Sr2AuCrO4 in P4/mmm by DFT-PBEsol (remark: not the ground state; doubtful) => density of states within about 0.2 eV of the Fermi energy 0.177 states/eV per atom, spin polarization ratio near the Fermi energy 59.60 %